Calculated properties

Li1 Pt1 Sn1 Y1 (space group F-43m, No. 216); r2SCAN (remark: doubtful); m_e* 1.12 m_e
SnSi6C7 (space group I-4m2); rev-vdW-DF2 (remark: doubtful); m_e* 0.36 m_e
Ca1 Cd4 O6 Sr1 (space group C2, No. 5); r2SCAN; m_e* 0.25 m_e
Mg1 S1 Se2 Te1 Zn3 (space group Pm, No. 6); r2SCAN; m_e* 0.18 m_e
Cl6 Ru1 Zr1 (space group P31m, No. 157); rVV10; m_e* 2.08 m_e
Cu1 La1 O3 (space group Ama2, No. 40); HLE16; m_e* 2.78 m_e
NaGaGeO4 (space group I-4); PBEsol; m_e* 0.41 m_e
Mg1 Se1 Te4 Zn4 (space group Imm2, No. 44); TASK; m_e* 0.18 m_e
F8 Sr1 Y2 (space group C2/m, No. 12); HLE16; m_e* 4.44 m_e
Ba1 Ca1 Li2 Sb2 (space group P-3m1, No. 164); MS1; m_e* 0.40 m_e
Ba1 Ca1 O5 Sr3 (space group Cm, No. 8); r2SCAN+D3(BJ); m_e* 0.54 m_e
Ga2 Mg1 S3 Te1 (space group P1, No. 1); PBEsol; m_e* 0.23 m_e